- La7Rh5 (C2/m): r2SCAN shear modulus 12 GPa, Young's modulus 32 GPa
- ZrZnN₂ (Pna2₁, No. 33): r2SCAN bulk modulus 143 GPa
- La2O (P4/mmm): r2SCAN bulk modulus 74 GPa
- Al₃ZnCu₆ (P2₁/m, No. 11): r2SCAN volume 12.5 Å³/atom
- MnP-type PdGe (Pnma): r²SCAN+rVV10 net moment 0.00 μB/atom
- V₂NbP (Cmcm, No. 63): r2SCAN density 6.70 g/cm³, energy above competing phases -33 meV/atom, cohesive energy 5.58 eV/atom, states at Fermi level 0.50 per eV per atom
- 1T-TiSe2 (P-3m1): r²SCAN+D4 bulk modulus 34 GPa
- ZnK₂Si₂O₆ (C222₁, No. 20): r²SCAN+rVV10 shear modulus 33 GPa, Young's modulus 85 GPa